Bi1 N2 U2 (101) (I4/mmm), 7.4 Å thick film; PET-OMat-S (machine-learned potential); surface formation energy: 1.1 J/m2
Ho1 Tl3 (111) (Pm-3m), 8.1 Å thick film; PBEsol; surface formation energy: 0.6 J/m2
Co1 Hf1 Rh1 Sc1 (110) (F-43m), 6.7 Å thick film; r2SCAN; surface formation energy: 1.9 J/m2
Nb1 O4 V1 (001) (C2/m), 18.7 Å thick film; r2SCAN; surface formation energy: 0.8 J/m2